Crystal & Space group & System & Functional & Result \\
\hline
Pt4Cu3Sn & I4/mmm & neutral Cu vacancy (next to 4 Cu and 8 Pt), 32-atom cell & optB88-vdW & near-Fermi-level density of states (DOS, window half-width ≈ 0.4 eV) 0.399 states/eV per atom \\
intermetallic Co4Pd8Ni3Pt & R3m & - & PBEsol & volumetric mass density 11.67 g/cm3; ⟨dNN⟩ 2.530 Å; lattice constant a 5.304 Å; lattice parameter c 25.55 Å; mean separation ⟨d⟩ between nickel and its 12 closest neighbors 2.600 Å; mean separation ⟨d⟩ between platinum and its 12 closest neighbors 2.627 Å \\